Calculated properties

Within r²SCAN, from the optical spectrum, tungsten cobalt phosphide (WCoP) (space group Pnma) is found to have a plasma energy of the free electrons of 2.66 eV.